We ran MACE-MPA-0 (machine-learned potential) on a substitutional Bi impurity at the Se site in Cu$_{2}$HgGeS$_{2}$Se$_{2}$ (space group C2, #5) (1 out of 8) and found that its energy of substitution is 1.21 eV.